First-principles data

HSE06 predicts that Mn3Co2PtIr2 (Fmm2) (on the lattice of Mn3Co2PtNi2) has a theoretical band gap of 0.0 eV. DD-r²SCANH predicts that LiLuS2 (R-3m) (-4.5% biaxial strain in the (0001) plane) has a theoretical band gap of 3.0 eV. PBEsol predicts that K5AgO2Se (P4/mmm) (on the lattice of K5AgO2Po) has a theoretical band gap of 1.5 eV. PBE0-1/3 predicts that MgCdZn4Te6 (P3m1) has a theoretical band gap of 3.1 eV. MS0 predicts that RbAuF4 (P4/mmm) (at 5 GPa) has a theoretical band gap of 0.0 eV. WC predicts that Cs4HClBr2 (P2/m) has a theoretical band gap of 3.3 eV. PBEsol predicts that CoPdNi5 (Imm2) has a theoretical band gap of 0.0 eV. r2SCAN predicts that Mn2CuCoSe4 (P-42m) (remark: doubtful: it relaxed to a cell whose proportions differ from the given one's by over 8%) has a theoretical band gap of 0.0 eV. DD-RSH-CAM predicts that CaInBr3 (R3m) has a theoretical band gap of 5.7 eV. LDA gives UNiSn5 (P4/mmm) a theoretical band gap of 0.0 eV. PBEsol predicts that MnNiGe (P63/mmc) has a theoretical band gap of 0.0 eV. rev-vdW-DF2 gives ZrTa2SnSe8 (P2/m) a theoretical band gap of 0.0 eV. OFR2 predicts that CsMg2Cu2As3 (Pmmm) (at 1.5 GPa) has a theoretical band gap of 0.0 eV. HSE06 gives PbZrSe3 (Pm-3m) a theoretical band gap of 0.6 eV. PBEsol+DMFT predicts that Y3NiZn2Al3 (P-62m) has a theoretical band gap of 0.0 eV. HSE06 predicts that perovskite ScVO3 (+0.5% uniaxial strain along [010]) has a theoretical band gap of 2.4 eV. HSE06 gives Pb3Hg2S4Te (Imm2) a theoretical band gap of 1.3 eV. SCAN+rVV10 predicts that Ga3AlSe3S (P3m1) (-0.75% biaxial strain in the (0001) plane) has a theoretical band gap of 1.5 eV. HSE06 gives Al4ZrTi2O12 (R-3) (+3% uniaxial strain along [11-20]) a theoretical band gap of 4.6 eV. SCAN gives SrHgSn2 (Cmcm) a theoretical band gap of 0.0 eV. HSE06 gives Cs2InBiBr6 (Fm-3m) a theoretical band gap of 1.4 eV. rMS-RPBEl predicts that Z-phase NbCrN (+0.5% uniaxial strain along [110]) has a theoretical band gap of 0.0 eV. r2SCAN gives YbAu3B2 (P6/mmm) (remark: 4f levels left out) a theoretical band gap of 0.0 eV. MS2 predicts that HgSn2Zn3O6 (P4mm) has a theoretical band gap of 0.0 eV.